Simulation summary

compound, symmetry, case, functional, remark, magnetic moment [μB per atom]
tetragonal Fe2Al3, "I4/mmm, No. 139", -, r2SCAN+rVV10, doubtful, 0.02
rhombohedral iron(III) bromide, "R-3, No. 148", under 0.5 GPa, mBEEF, -, 0.00
tetragonal MnPt6In, "P4/mmm, No. 123", "+5.4% shear, axes [110] and [001]", SCAN, -, 0.57
tetragonal GaMnRh2, "P4/mmm, No. 123", -, SCAN, -, 1.07
trigonal NiRuF6, "P312, No. 149", -, r2SCAN-L, -, 0.50
tetragonal MnCoZn2, "I4/mmm, No. 139", under 3 GPa, LDA, -, 1.07
Sc6CrIr5, Immm, at 6 GPa, r²SCAN, -, 0.27
orthorhombic manganese selenate, "Cmcm, No. 63", (001) plane strained biaxially by -2.25%, r²SCAN, -, 0.83
cubic ordered Ni2Sn0.5Si0.5O4, "F-43m, No. 216", spin-parallel state, r²SCAN, -, 0.57
orthorhombic VSTe, "I212121, No. 24", lattice fixed to that of SnSTe, AM05, -, 0.33
cubic DyCu2Pb, "Fm-3m, No. 225", -, HISS, -, 1.21
monoclinic BaLaNiSbO6, "Cm, No. 8", under 2 GPa, r²SCAN, -, 0.20
ilmenite-type manganese metagermanate, "R-3, No. 148", (0001) plane strained biaxially by -1%, r2SCAN+rVV10, -, 0.00
tetragonal PrAgAl3, "I4mm, No. 107", (100) plane strained biaxially by +0.75%, HSE06, -, 0.42
tetragonal CrMnPt6, "P4/mmm, No. 123", -, LDA, -, 0.81
rhombohedral VMoS2Se2, "R3m, No. 160", "biaxially strained by -2.4% in the (0001) plane, cell otherwise fixed", r2SCAN+D3(BJ), -, 0.15